Simulation summary

When Al substituting for Hf in 1T-HfTe2 (space group P-3m1) (1 in 9) is calculated with DFT-r2SCAN (remark: doubtful: it includes the strain energy of another functional's geometry), the substitution energy is 2.2 eV.

We ran r2SCAN+D3(BJ)-ATM on ordered TaW4.5Mo0.5 (space group P-3m1, #164) and found that its density of states within about 0.4 eV of the Fermi level is 0.372 states/eV per atom.

We ran DFT-PBEsol on ZrNiSi (space group I4/mmm, #139) and found that its volume is 15 Å³/atom.

When the LaPdSn (10-10) surface (space group P-62m, #189) (6.6 Å slab) is calculated with PET-OMat-S (machine-learned potential), the surface energy is 0.9 J/m2.

When the Pd3NiZn2 (0 1 0) surface (space group Cmmm, #65) (6.3 Å slab) is calculated with DFT-HSE06, the density of states within about 0.2 eV of the Fermi level is 0.240 states/eV per atom, the spin polarisation near the Fermi level is 2.38 % and the largest spin moment on one atom is 1.051 μB.

When neutral antisite Cu on the Al sublattice (Cu_Al) (next to 3 Al, 7 Cu and 1 Ru) in RuCu4Al5 (space group Cm, #8) (30-atom host supercell, chemical potentials taken from the elemental phases) is calculated with DFT-HSE06 (remark: doubtful: it includes the strain energy of another functional's geometry), the formation energy is 1.1 eV.

When a P dopant on a Te site (P_Te) (next to 2 Cu and 2 Zr) in Cu2ZrTe3 (space group C2/m, #12) (1 in every 12 substituted) is calculated with DFT (LDA), the density of states within about 0.4 eV of the Fermi level is 0.280 states/eV per atom.

We ran HLE17 on GaAl4PAs4 (space group Imm2, #44) and found that its hole mass (harmonic mean over directions) is 0.281 m_e.

When the BaAgSi (11-20) surface (space group P6_3/mmc, #194) (6.6 Å slab) is calculated with DFT-r2SCAN, the mean distance to the nearest neighbour is 2.770 Å, the distance between the film's outermost nuclei is 4.441 Å and the shortest distance between two atoms is 2.416 Å.

When Sc4Ir3RhPt4Zn4 (space group P-43m, #215) is calculated with PET-OMat-S (machine-learned potential), the formation energy is -0.8 eV/atom.

When LaPt2Zn2 (space group P2/m, #10) is calculated with r2SCAN+SOC, the density of states within about 0.4 eV of the Fermi level is 0.458 states/eV per atom.

We ran DFT (LDA) on SrNiF4 (space group Cmc2_1, #36) (remark: not the ground state) and found that its net magnetic moment is 0.3 μB/atom.